Calculated properties

r²SCAN run on Zn₃Sn₄VP₁₆O₄₈ (space group P2, #3) finished: modulus of elasticity in shear = 27 GPa, elastic modulus (E) = 60 GPa
r²SCAN run on Sr₂Fe₂Ge₂N (space group C2/m, #12) finished: modulus of elasticity in shear = 39 GPa, elastic modulus (E) = 95 GPa
r²SCAN run on Zn2GeS4 (space group I-4) finished: modulus of elasticity in shear = 31 GPa, elastic modulus (E) = 77 GPa
r²SCAN run on Ti₃GaO (space group Pm-3m, #221) finished: modulus of elasticity in shear = 68 GPa, elastic modulus (E) = 177 GPa